According to r²SCAN, Ce2 F1 H1 S2 (space group P-6m2) has an electron mass (in the ab plane) of 4.5 m_e and an electron mass (along c) of 1.5 m_e. According to r²SCAN, Sn-119 Mossbauer data on intermetallic Y6NiSn2 (space group P-62m) has an isomer shift against CaSnO3 or SnO2 (Sn) of 1.81 mm/s, a quadrupole splitting (Sn) of -0.85 mm/s, a field gradient Vzz (Sn) of 10.2 ×10²¹ V/m² and a field gradient's asymmetry (Sn) of 0.00. At the r²SCAN+rVV10 level, the lanthanum osmium chloride La2Os2Cl (space group P63/mmc) shows a nearest neighbours (Os–Os) of 2.48 Å, a nearest neighbours (La–Os) of 3.02 Å and a nearest neighbours (La–Cl) of 3.27 Å. At the r²SCAN level, intermetallic YIrZn (space group Cmcm) shows a mean Bader basin volume (Y) of 15.1 Å³, a mean Bader basin volume (Ir) of 26.4 Å³ and a mean Bader basin volume (Zn) of 15.0 Å³.